Crystal, Space group, Case, Functional, Remark, Energy of formation [eV]
BaMg2InGa, I4mm, "neutral C interstitial, 25-atom cell, from the pure elements", HSE, doubtful: it includes the strain energy of another functional's geometry, 2.2
RhZn7, No. 225, "neutral missing zinc atom (next to 12 Zn), 32-atom cell, Rh-rich", r²SCAN, -, -0.2
SnZr2MoS8, C2/m, "neutral Sn-on-S antisite (next to 1 Sn and 2 Zr), 24-atom cell, from the pure elements", GGA-PBEsol, -, 0.5
Pt2SSe2Te, No. 6, "neutral missing selenium atom (site 4 of 4), 24-atom cell, from the pure elements", rVV10, -, 1.9
Cd3HgZn2Se6, No. 8, "neutral missing selenium atom (next to 1 Cd, 1 Hg and 2 Zn), 36-atom cell, from the pure elements", r²SCAN, -, 2.0
Ba2Ca4Bi3F2, No. 139, "neutral missing bismuth atom (8-fold site), 33-atom cell, from the pure elements", r²SCAN, -, 4.2
Ba4Mg5La, No. 123, "neutral hydrogen interstitial, 40-atom cell, from the pure elements", r2SCAN+D4, doubtful: it includes the strain energy of another functional's geometry, -0.6
SnGe4Si9, R3m, "neutral Ge-on-Si antisite (site 8 of 9), 42-atom cell, from the pure elements", SevenNet-0 (machine-learned potential), -, 0.0
BaAgAuS2, No. 12, "neutral missing silver atom, 30-atom cell, from the pure elements", GGA-PBEsol, -, 0.5
MgFeCr3AlO8, No. 160, "neutral hydrogen interstitial, 28-atom cell, from the pure elements", r²SCAN, "not the ground state; doubtful: the run may have ended in a false, metastable or unconverged electronic or spin state", 1.8
TaCo2Cu, No. 123, "neutral copper on the cobalt site, 32-atom cell, from the pure elements", HSE, doubtful: it includes the strain energy of another functional's geometry, 0.9
In6Al2P5Sb3, No. 6, "neutral missing indium atom (site 6 of 6), 32-atom cell, from the pure elements", AM05, doubtful: it includes the strain energy of another functional's geometry, 3.5
PbSn3Te4, No. 65, "neutral tellurium on the tin site (site 2 of 2), 32-atom cell, from the pure elements", r²SCAN, doubtful, 1.4
Ag2CuPTe4, No. 82, "neutral krypton interstitial, 32-atom cell, from the pure elements", r²SCAN, -, 2.1
Sc2Rh5P2, No. 123, "neutral boron interstitial, 36-atom cell, from the pure elements", r²SCAN, doubtful, 0.9
BaCaZn2Ga2, No. 164, "neutral missing barium atom, 24-atom cell, from the pure elements", PET-OMAD-S (machine-learned potential), -, 2.2